Calculated properties

compound  symmetry  case  functional  bulk modulus [GPa]
Zr4CN3  Pm-3m  at 7.5 GPa  PET-OMat-S (machine-learned potential)  266
PdTiTe2S2  P2/m, no. 10  -  PET-OMat-S (machine-learned potential)  33
Ir3Ni3GeSi2  P-6  -  PET-OMat-S (machine-learned potential)  220
Mg6SeSTe4  P3, no. 143  -  SevenNet-l3i5 (machine-learned potential)  35
La2Co2AlAs  P4mm  -  PET-OMat-S (machine-learned potential)  52
Mo3Cr3Pb2  R32  -  PET-OMat-S (machine-learned potential)  117
Ga3In2PSb4  R3m, no. 160  -  PET-MAD-S 1.6 (machine-learned potential)  47
LiAg2AsO4  I-42m  -  SevenNet-l3i5 (machine-learned potential)  64
Al2InSc2N5  C2/m, no. 12  -  PET-OMat-S (machine-learned potential)  203
Y5Si3Ge  P63/mcm, no. 193  -  PET-MAD-S 1.6 (machine-learned potential)  63
TiNbSr2O6  P4/mmm, no. 123  -  MACE-MPA-0 (machine-learned potential)  168
Pt4MgNa  P-6, no. 174  -  SevenNet-0 (machine-learned potential)  137